First-principles data

Task: estimate the DFT-HSE06 result for the barium gold phosphide BaAuP (space group P$\bar{6}$m2, hexagonal).
Answer: theoretical band gap E$_g$ 0.0 eV

Task: estimate the BEEF-vdW result for CrFe2Co (space group I-4m2) (on the lattice of CrFe2Rh) (remark: doubtful).
Answer: theoretical band gap E$_g$ 0.0 eV